First-principles data

PBEsol with a finer k-mesh on r²SCAN+rVV10 geometries run on ferroelectric Pca2_1 Hf0.5Zr0.5O2(001) film sandwiched between W(110) electrodes under short-circuit conditions, 8 cation planes thick, ordered alloy, bcc W strained to fit the film, abrupt single-domain model, polarization counted from cubic fluorite, with Mg in place of all the outermost cations and 1 O removed for each outermost cation at its top interface, polarized toward the top interface (remark: the same calculation in HSE06 missed its lab check; the film became distorted at an interface) finished: electron barrier (interface that the polarization points away from) = 1.39 eV, electron barrier (interface that the polarization points toward) = 2.07 eV, hole barrier (interface that the polarization points away from) = 2.66 eV, hole barrier (interface that the polarization points toward) = 1.98 eV
r²SCAN+rVV10 run on short-circuited metal-ferroelectric-metal capacitor with (001)-oriented Pca21 Hf0.5Zr0.5O2 and RuAl(110) electrodes, 10 cation planes thick, ordered alloy, CsCl-type RuAl strained to fit the film, abrupt single-domain model, polarization counted from cubic fluorite (remark: the same calculation in HSE06 missed its lab check) finished: electron barrier (interface that the polarization points away from) = 1.65 eV, electron barrier (interface that the polarization points toward) = 1.69 eV, hole barrier (interface that the polarization points away from) = 2.96 eV, hole barrier (interface that the polarization points toward) = 2.92 eV
TASK on r²SCAN+rVV10 geometries run on a shorted capacitor of wurtzite Al0.67Sc0.33N (0001) between W(110) electrodes, 8 cation planes thick, ordered alloy with zigzag chains of the rarer cation, bcc W strained to fit the film, abrupt single-domain model, with 1/3 N removed for each outermost cation at its top interface, polarized away from the top interface (remark: the same calculation in HSE06 missed its lab check) finished: electron barrier (interface that the polarization points away from) = 1.26 eV, electron barrier (interface that the polarization points toward) = 1.85 eV, hole barrier (interface that the polarization points away from) = 2.71 eV, hole barrier (interface that the polarization points toward) = 2.12 eV
RPBE on r²SCAN+rVV10 geometries run on ferroelectric Pca2_1 Hf0.5Zr0.5O2(111) film sandwiched between Ru(0001) electrodes under short-circuit conditions, 6 cation planes thick, ordered alloy, hcp Ru strained to fit the film, abrupt single-domain model, polarization counted from cubic fluorite, with Pt in place of the metal of the electrode's first plane at its top interface, polarized toward the top interface (remark: the same calculation in HSE06 missed its lab check) finished: electron barrier (interface that the polarization points away from) = 1.64 eV, electron barrier (interface that the polarization points toward) = 1.88 eV, hole barrier (interface that the polarization points away from) = 2.50 eV, hole barrier (interface that the polarization points toward) = 2.25 eV
r²SCAN+rVV10 run on wurtzite-type Ga0.67Sc0.33N(0001) capacitor with Si-terminated NiSi2(111) electrodes at zero bias, 8 cation planes thick, ordered alloy with zigzag chains of the rarer cation, fluorite-type NiSi2 strained to fit the film, abrupt single-domain model (remark: the same calculation in HSE06 missed its lab check) finished: electron barrier (interface that the polarization points away from) = 1.81 eV, electron barrier (interface that the polarization points toward) = 1.77 eV, hole barrier (interface that the polarization points away from) = 1.67 eV, hole barrier (interface that the polarization points toward) = 1.71 eV
r²SCAN+rVV10 run on ferroelectric Pca2_1 HfO2(001) film sandwiched between Mo(110) electrodes under short-circuit conditions, 8 cation planes thick, bcc Mo strained to fit the film, abrupt single-domain model, polarization counted from cubic fluorite, with 1/2 O added for each outermost cation at its top interface, polarized away from the top interface (remark: the same calculation in HSE06 missed its lab check) finished: electron barrier (interface that the polarization points away from) = 1.77 eV, electron barrier (interface that the polarization points toward) = 2.39 eV, hole barrier (interface that the polarization points away from) = 3.23 eV, hole barrier (interface that the polarization points toward) = 2.61 eV
HSE06 band edges on the r²SCAN+rVV10 line-up run on wurtzite-type Al0.67Sc0.33N(0001) capacitor with Ti-terminated TiN(111) electrodes at zero bias, 8 cation planes thick, ordered alloy with zigzag chains of the rarer cation, rock-salt TiN strained to fit the film, single domain, with 1/3 O added for each outermost cation at its top interface, polarized toward the top interface (remark: this method missed its lab check; the electrode is strained by up to 5.6%) finished: electron barrier (interface that the polarization points away from) = 1.00 eV, electron barrier (interface that the polarization points toward) = 1.92 eV, hole barrier (interface that the polarization points away from) = 3.28 eV, hole barrier (interface that the polarization points toward) = 2.35 eV
TASK on r²SCAN+rVV10 geometries run on (0001)-oriented wurtzite Al0.67Sc0.33N between shorted (110)-oriented molybdenum electrodes, 8 cation planes thick, ordered alloy with zigzag chains of the rarer cation, bcc Mo strained to fit the film, abrupt single-domain model, with 1/3 H added for each outermost cation at its top interface, polarized toward the top interface (remark: the same calculation in HSE06 missed its lab check) finished: electron barrier (interface that the polarization points away from) = 1.42 eV, electron barrier (interface that the polarization points toward) = 1.74 eV, hole barrier (interface that the polarization points away from) = 2.58 eV, hole barrier (interface that the polarization points toward) = 2.26 eV
PBEsol with a finer k-mesh on r²SCAN+rVV10 geometries run on wurtzite-type AlN(0001) capacitor with Ti-terminated TiN(111) electrodes at zero bias, 8 cation planes thick, rock-salt TiN strained to fit the film, abrupt single-domain model, with 1/3 N added for each outermost cation at its top interface, polarized away from the top interface (remark: the same calculation in HSE06 missed its lab check) finished: electron barrier (interface that the polarization points away from) = 2.53 eV, electron barrier (interface that the polarization points toward) = 2.09 eV, hole barrier (interface that the polarization points away from) = 1.68 eV, hole barrier (interface that the polarization points toward) = 2.12 eV
spin-polarized r²SCAN+rVV10 on geometries relaxed without spin run on shorted metal-ferroelectric-metal structure of Pca2_1 Hf0.5Zr0.5O2(001) with Ti-terminated TiN(111) as top and bottom electrodes, 8 cation planes thick, ordered alloy, rock-salt TiN strained to fit the film, abrupt single-domain model, polarization counted from cubic fluorite, with Hf in place of all the outermost cations at its top interface, polarized away from the top interface (remark: the same calculation in HSE06 missed its lab check; the film became distorted at an interface) finished: electron barrier (interface that the polarization points away from) = 0.80 eV, electron barrier (interface that the polarization points toward) = 0.38 eV, hole barrier (interface that the polarization points away from) = 3.78 eV, hole barrier (interface that the polarization points toward) = 4.20 eV